Computed values

## chalcopyrite ZnSnN2 (I-42d), (110) surface, 10.0 Å film
HSE12 results
calculated direct gap Eg,dir: 1.789 eV